At the r²SCAN level, Ag2Au5Zn5 in C2/m, no. 12 shows a resistivity times mean free path along worst axis of 12.4 ×10⁻¹⁶ Ω m².
According to r2SCAN+rVV10, C17H17NO2S in P21, no. 4 has a quadrupole coupling size (S) of 44.7 MHz and a highest NQR line (S) of 23.7 MHz.